Computed values

| Compound | Space group | Case | measured | Method | Remark | Result |
|---|---|---|---|---|---|---|
| scandium palladium antimonide (ScPd$_2$Sb) | P6$_3$/mmc, no. 194 | - | - | PET-OMat-S (machine-learned potential) | - | bulk modulus B$_0$ 113 GPa |
| C$_{14}$H$_{20}$AgF$_{12}$N$_2$O$_2$ | P2/c, no. 13 | - | - | rVV10 | - | modulus of rigidity (Hill average) 5.90 GPa; E$_{VRH}$ 14.87 GPa; VRH Poisson's ratio 0.260 |
| ordered In$_{1.5}$Al$_{1.5}$N$_2$As | P3m1, no. 156 | - | - | HSE06 | - | electronic DOS in a window of about ±0.4 eV centered on the Fermi energy 0.106 states/eV per atom |
| HgAsP | R3m | - | - | HSE06 | doubtful: it relaxed to a cell whose proportions differ from the given one's by over 8% | lowest Γ-point phonon frequency excluding acoustic modes (imaginary reported as negative) 14.56 1/cm |
| Cd$_5$S$_2$Te$_4$Zn | P3m1, no. 156 | - | - | r2SCANh | - | mean atomic volume 30.5 Å³ per atom |
| AgCaLaS$_2$Se | Cmcm, no. 63 | - | - | evGW@r2SCAN | - | computed minimum vertical band gap 3.406 eV |
| BaGeO$_8$V$_2$ | P-3m1, no. 164 | - | - | HSE06 | - | computed minimum vertical band gap 4.755 eV |
| strontium indium aluminum fluoride (SrInAlF$_6$) | P312, no. 149 | - | - | r²SCAN | - | electron effective mass m* 0.93 m_e |
| In3NAs2 | P3m1 | at 4 GPa | - | LDA | - | electronic DOS in a window of about ±0.4 eV centered on the Fermi energy 0.120 states/eV per atom |
| SrCa2Sn4 | Immm | - | - | AM05 | - | mean atomic volume 31.0 Å³ per atom |
| Al$_3$AsN$_2$ | I-4m2, no. 119 | -0.75% biaxial strain parallel to (001) | - | r²SCAN | - | electronic DOS in a window of about ±0.2 eV centered on the Fermi energy 0.060 states/eV per atom; elastic strain energy 0.810 meV per atom; average in-plane stress (tensile positive) -1.078 GPa |
| Mg$_5$Ir$_6$Al intermetallic | Immm, no. 71 | - | - | r²SCAN | - | bulk modulus B$_0$ 169 GPa |
| indium tin selenide (In$_4$SnSe$_8$) | R3m, no. 160 | +3% strain applied along the [1-100] axis | - | LDA | - | electronic DOS in a window of about ±0.4 eV centered on the Fermi energy 0.378 states/eV per atom |
| In2Ga3P5 | Imm2 | - | Ga0.6In0.4P (alloy, F-43m): optical gap = 1.85 eV (approximate, 3.5-4 nm film made by ion implantation on GaP(111), optical absorption) | WC | - | computed minimum vertical band gap 1.098 eV |
| titanite-type CaO$_5$Si$_2$ | - | - | - | DD-PBE0 | - | computed minimum vertical band gap 8.486 eV |
| BeHg2ZnTe4 | P-4m2 | - | - | r²SCAN | - | Debye temperature from elastic constants 184.7 K |